When Sn3ZrO8 (#121) is calculated with PET-OMat-S (machine-learned potential), the volume per atom is 12 Å³ per atom.
We ran GFN1-xTB (tight binding) on InGaN2 (Pmn21) (+2% uniaxial strain along [010]) and found that its volume per atom is 15 Å³ per atom.